Calculated properties

RPBE on rescaled r2SCAN geometries predicts that the V_Ta–F complex in tantalum hemicarbide (#164) (remark: not checked against measurements) has a log₁₀(N_vac/N_host) for a trapped F fraction of 0.5 at T = 100 °C of -40.1, a log₁₀(N_vac/N_host) for a trapped F fraction of 0.5 at T = 400 °C of -22.6 and a log₁₀(N_vac/N_host) for a trapped F fraction of 0.5 at T = 800 °C of -14.4.
PBEsol gives random substitution of aluminum by magnesium in rhodium aluminide (#221) (25.0 defects per 100 lattice sites, i.e. 50% of the Al sublattice) a typical Al–Al nearest-neighbor distance of 3.02 Å, a typical shortest Al–Mg distance for each Al atom of 3.01 Å, a typical shortest Al–Rh distance for each Al atom of 2.55 Å, a typical Mg–Mg nearest-neighbor distance of 2.99 Å, a typical shortest Mg–Rh distance for each Mg atom of 2.61 Å and a typical Rh–Rh nearest-neighbor distance of 2.93 Å.